Calculated properties

At the r²SCAN level, monoclinic Y6N5F [C2/m, #12] shows a shortest interatomic distance of 2.319 Å.

At the r²SCAN level, a neutral vacant Au site in rhombohedral AuCrF6 [R-3, #148] (32-atom simulation cell, with respect to the elemental phases) (remark: doubtful) shows a defect formation energy of 1.39 eV.

At the PET-OMAD-S (machine-learned potential) level, the (110) cubic CuBe surface [Pm-3m, #221] (15.1 Å thick layer) shows an E_surf of 1.86 J/m^2.

At the GGA-PBEsol level, Au6AgIn3 [P21/m] shows a DOS near EF (about ±0.4 eV) of 0.300 states/eV per atom.

According to GGA-PBEsol, the (101) tetragonal PtV surface [P4/mmm, #123] (19.8 Å thick layer) has an E_surf of 2.50 J/m^2.

According to LDA, Zn incorporated on the Cu sublattice (site 1 of 4) in trigonal Cu8ZrMg3 [P3m1, #156] (1 in every 24 substituted) (remark: doubtful: it includes the strain energy of another functional's geometry) has an energy of substitution of -0.27 eV.

At the HSE level, the (010) monoclinic SnTa2O6 surface [C2/m, #12] (7.7 Å thick layer) shows an avg. NN distance rNN of 1.892 Å, a slab thickness d between the centres of the outermost atoms of 5.929 Å and a shortest interatomic distance of 1.828 Å.

At the GAM level, the (11-20) trigonal Al3AgNi2 surface [P3m1, #156] (6.9 Å thick layer) shows a work function of 4.12 eV.

According to PET-OMAD-S (machine-learned potential), triclinic CaSrAs2P4 [P1, #1] has an atomic volume of 21.8 Å^3/atom.

According to HSE, Zn incorporated on the Al sublattice in tetragonal AlYGe [I4/mmm, #139] (1 in every 10 substituted) has a DOS near EF (about ±0.4 eV) of 0.338 states/eV per atom.

According to WC, the (100) surface of Pd5Ag7 [C2/m] (19.3 Å film) (remark: doubtful: it includes the strain energy of another functional's geometry) has an E_surf of 1.46 J/m^2.

According to r²SCAN+SOC, a neutral vacant Pt site (site 3 of 3) in orthorhombic Zn6AgPt5 [Cmmm, #65] (36-atom simulation cell, with respect to the elemental phases) (remark: doubtful: it includes the strain energy of another functional's geometry) has a defect formation energy of 1.36 eV.